{"compound": "Ru4WTi5", "space_group": "P4/mmm", "method": "r²SCAN", "density of electronic states g(E) within roughly 0.2 eV on either side of the Fermi level [states/eV per atom]": 0.432}
{"compound": "AuPt", "space_group": "Cmmm", "system": "(1 0 0) surface plane, 5.6 Å thick film", "method": "PBEsol", "remark": "doubtful", "density of electronic states g(E) within roughly 0.2 eV on either side of the Fermi level [states/eV per atom]": 0.837}
{"compound": "Mo3W2", "system": "slab model of the (110) surface, approximately 9 Å thick, with Co on the outermost Mo sites", "method": "r²SCAN", "density of electronic states g(E) within roughly 0.2 eV on either side of the Fermi level [states/eV per atom]": 0.822, "DOS spin polarization near EF [%]": -8.60, "largest local spin magnetic moment μ_spin [Bohr magnetons]": 1.872}
{"compound": "Cu2NiPd3", "space_group": "P4/mmm", "system": "(1 1 0) surface plane, 8.3 Å thick film", "method": "LDA", "density of electronic states g(E) within roughly 0.2 eV on either side of the Fermi level [states/eV per atom]": 1.056, "DOS spin polarization near EF [%]": -56.11, "largest local spin magnetic moment μ_spin [Bohr magnetons]": 0.853}
{"compound": "V5Ti", "space_group": "C2/m", "system": "(1 1 0) surface plane, 3.6 Å thick film", "method": "r²SCAN", "density of electronic states g(E) within roughly 0.2 eV on either side of the Fermi level [states/eV per atom]": 1.744}
{"compound": "CoPd2", "space_group": "C2/m", "system": "(001) surface, 11.9 Å film", "method": "HSE03", "density of electronic states g(E) within roughly 0.2 eV on either side of the Fermi level [states/eV per atom]": 0.295, "DOS spin polarization near EF [%]": -27.27, "largest local spin magnetic moment μ_spin [Bohr magnetons]": 2.447}
{"compound": "V3B4", "space_group": "Immm", "system": "(010) surface, 4.5 Å film", "method": "HISS", "density of electronic states g(E) within roughly 0.2 eV on either side of the Fermi level [states/eV per atom]": 0.277}
{"compound": "ZnRuMnV", "space_group": "F-43m", "method": "r2SCAN+rVV10", "remark": "doubtful", "density of electronic states g(E) within roughly 0.2 eV on either side of the Fermi level [states/eV per atom]": 0.630, "mean Fermi velocity ⟨vF⟩ [10⁵ m/s]": 2.917, "DOS spin polarization near EF [%]": -54.80, "largest local spin magnetic moment μ_spin [Bohr magnetons]": 3.274}
{"compound": "Zn5Au2Co", "space_group": "I4/mmm", "system": "(1 0 0) surface plane, 5.9 Å thick film", "method": "LDA", "density of electronic states g(E) within roughly 0.2 eV on either side of the Fermi level [states/eV per atom]": 0.403}
{"compound": "ZnAu4LaMg2", "space_group": "R-3m", "system": "(11-20) surface plane, 9.0 Å thick film", "method": "r2SCAN+D3(BJ)-ATM", "density of electronic states g(E) within roughly 0.2 eV on either side of the Fermi level [states/eV per atom]": 0.546}
{"compound": "HfNbAg", "space_group": "P4/nmm", "system": "(100) surface, 5.1 Å film", "method": "HSEsol", "density of electronic states g(E) within roughly 0.2 eV on either side of the Fermi level [states/eV per atom]": 0.683}
{"compound": "Ti2PS2", "space_group": "R-3m", "system": "two-dimensional (2D) nanosheet, thickness 1 layer", "method": "r2SCAN+D3(BJ)", "density of electronic states g(E) within roughly 0.2 eV on either side of the Fermi level [states/eV per atom]": 0.465}
{"compound": "LaAuGaAl2", "space_group": "Imm2", "system": "(100) surface, 8.6 Å film", "method": "HSE03", "density of electronic states g(E) within roughly 0.2 eV on either side of the Fermi level [states/eV per atom]": 0.485}
{"compound": "InMg2Ca8", "space_group": "Imm2", "system": "(0 1 0) surface plane, 8.8 Å thick film", "method": "r²SCAN", "density of electronic states g(E) within roughly 0.2 eV on either side of the Fermi level [states/eV per atom]": 0.825}
{"compound": "Mn2ScYCSi2", "space_group": "Cm", "system": "(0 1 0) surface plane, 3.7 Å thick film", "method": "HSE06", "density of electronic states g(E) within roughly 0.2 eV on either side of the Fermi level [states/eV per atom]": 0.385, "DOS spin polarization near EF [%]": 25.05, "largest local spin magnetic moment μ_spin [Bohr magnetons]": 3.435}
{"compound": "Ir5Pd", "space_group": "P-3m1", "system": "(10-10) surface, 9.4 Å film", "method": "r²SCAN", "density of electronic states g(E) within roughly 0.2 eV on either side of the Fermi level [states/eV per atom]": 1.115}
{"compound": "Sn2PdMg2", "space_group": "I4_1/amd", "system": "(0 0 1) surface plane, 19.6 Å thick film", "method": "r²SCAN", "density of electronic states g(E) within roughly 0.2 eV on either side of the Fermi level [states/eV per atom]": 0.316}
{"compound": "AuTa", "system": "slab model of the (101) surface, parent-cubic {111} orientation, with a thickness of about 12 Å", "method": "HISS", "density of electronic states g(E) within roughly 0.2 eV on either side of the Fermi level [states/eV per atom]": 0.495}
{"compound": "AlZnRhIr", "space_group": "F-43m", "system": "(1 1 0) surface plane, 4.2 Å thick film", "method": "OFR2", "density of electronic states g(E) within roughly 0.2 eV on either side of the Fermi level [states/eV per atom]": 0.857}
{"compound": "La2O", "space_group": "P4/mmm", "system": "(1 1 0) surface plane, 5.1 Å thick film", "method": "HSE06", "density of electronic states g(E) within roughly 0.2 eV on either side of the Fermi level [states/eV per atom]": 0.603}
{"compound": "In7Pd2Ca", "space_group": "I4/mmm", "system": "(1 0 0) surface plane, 6.9 Å thick film", "method": "PBEsol", "density of electronic states g(E) within roughly 0.2 eV on either side of the Fermi level [states/eV per atom]": 0.619}
{"compound": "In2La4O", "space_group": "I4/mmm", "system": "(1 0 0) surface plane, 7.3 Å thick film", "method": "r²SCAN", "density of electronic states g(E) within roughly 0.2 eV on either side of the Fermi level [states/eV per atom]": 1.241}
{"compound": "AuPt2Hf", "system": "slab model of the (110) surface, approximately 12 Å thick, with Cu on the outermost Au sites", "method": "HSE06", "density of electronic states g(E) within roughly 0.2 eV on either side of the Fermi level [states/eV per atom]": 0.288}
{"compound": "EuHg", "space_group": "Pm-3m", "system": "(110) surface, 5.4 Å film", "method": "HISS", "remark": "doubtful", "density of electronic states g(E) within roughly 0.2 eV on either side of the Fermi level [states/eV per atom]": 0.672}
{"compound": "GaPd2CaGe", "space_group": "P4/nmm", "system": "(1 0 0) surface plane, 8.3 Å thick film", "method": "r²SCAN", "density of electronic states g(E) within roughly 0.2 eV on either side of the Fermi level [states/eV per atom]": 0.521}
{"compound": "NbNiSi", "space_group": "Pnma", "system": "(001) surface, 3.5 Å film", "method": "PBEsol", "density of electronic states g(E) within roughly 0.2 eV on either side of the Fermi level [states/eV per atom]": 0.828}
{"compound": "tetragonal barium iron arsenide", "space_group": "I4/mmm", "system": "(1 0 1) surface plane, 3.7 Å thick film", "method": "PBEsol", "density of electronic states g(E) within roughly 0.2 eV on either side of the Fermi level [states/eV per atom]": 0.736, "DOS spin polarization near EF [%]": -50.20, "largest local spin magnetic moment μ_spin [Bohr magnetons]": 2.103}
{"compound": "Al3ZnSc3Ge2", "space_group": "P-62m", "system": "(10-10) surface plane, 17.6 Å thick film", "method": "PBEsol", "density of electronic states g(E) within roughly 0.2 eV on either side of the Fermi level [states/eV per atom]": 0.465}
{"compound": "Ni5Sc4Sr", "space_group": "P4/mmm", "system": "(1 1 0) surface plane, 6.8 Å thick film", "method": "HSE12", "density of electronic states g(E) within roughly 0.2 eV on either side of the Fermi level [states/eV per atom]": 0.386}
{"compound": "Ni3Co3W2", "space_group": "R32", "system": "(10-10) surface plane, 3.9 Å thick film", "method": "WC", "density of electronic states g(E) within roughly 0.2 eV on either side of the Fermi level [states/eV per atom]": 1.325, "DOS spin polarization near EF [%]": -35.44, "largest local spin magnetic moment μ_spin [Bohr magnetons]": 1.463}
{"compound": "Zn4Cu4Hf", "space_group": "I4/mmm", "method": "HSE12", "density of electronic states g(E) within roughly 0.2 eV on either side of the Fermi level [states/eV per atom]": 0.228}
{"compound": "Ru3Rh", "space_group": "Imm2", "system": "(100) surface, 5.4 Å film", "method": "HSEsol", "density of electronic states g(E) within roughly 0.2 eV on either side of the Fermi level [states/eV per atom]": 0.893}